Ru$_{4}$NiAl$_{3}$Ge$_{2}$ [C2/m, no. 12] by r2SCAN+rVV10 (remark: doubtful: it includes the strain energy of another functional's geometry) => energy of mixing ΔE$_{mix}$ (reference states: Ru$_{4}$NiGe$_{5}$ and Ru$_{4}$NiAl$_{5}$, both in space group C2/m) -77.31 meV/atom